Formula	Symmetry	Theory	Energy of formation [eV per atom]
CdHg3Te4	I-42m	r2SCAN+rVV10	-0.24